Computed values

OH-covered a-SiO₂ with 4.1 OH nm⁻², reaction O-H* + (O)2AlCl* → (O)3Al* + HCl (later ligand exchange; following O-H* + AlCl3 → O-AlCl2* + HCl and then O-H* + O-AlCl2* → (O)2AlCl* + HCl; the grafted Al is bonded to two O and one OH of the surface), lateral cell area of 1.45 nm² / transition-state theory on HSE06-D3(BJ)//r2SCAN+rVV10 (remark: r2SCAN+rVV10 missed its lab check on barriers; one patch of a glass that a learned potential made; the products lie above the transition state) / log10(k/s⁻¹) at 100 °C 0.1 / log10(k/s⁻¹) at 200 °C 2.9 / log10(k/s⁻¹) at 300 °C 4.7 / log10(k/s⁻¹) at 400 °C 5.9
otherwise H-passivated Si(111) surface, reaction SiCl4(g) → SiCl3* + Cl* (dissociative adsorption) at two neighbouring top atoms (bare Si and bare Si), lateral cell area of 1.15 nm² / transition-state theory on rev-vdW-DF2//r2SCAN+rVV10 (remark: r2SCAN+rVV10 missed its lab check on barriers) / log10 k_ads→TS (k in s⁻¹) at 800 °C 11.1 / log10 k_ads→TS (k in s⁻¹) at 1000 °C 11.3
(2×1) structure of the clean Si₀.₅Ge₀.₅(001) surface, reaction SiH4(g) → SiH3* + H* (dissociative adsorption) at the two atoms of one dimer (bare Si and bare Si), lateral cell area of 2.46 nm² / transition-state theory on rev-vdW-DF2//r2SCAN+rVV10 (remark: r2SCAN+rVV10 missed its lab check on barriers; one random arrangement of the alloy) / log10 k_ads→TS (k in s⁻¹) at 800 °C 10.1 / log10 k_ads→TS (k in s⁻¹) at 1000 °C 10.4